Computed values

Crystal	Space group	Case	Method	Remark	Result
CdZn3Se3Te	P3m1	(11-20) surface, 10.3 Å film	r2SCAN	-	calculated band gap 1.79 eV
ZrSnS₂Se₂	#8	Sn_Zr (q = 0) defect (site 2 of 2), relative to the pure elements, supercell of 24 atoms	LAK	doubtful: it includes the strain energy of another functional's geometry	E_form 3.62 eV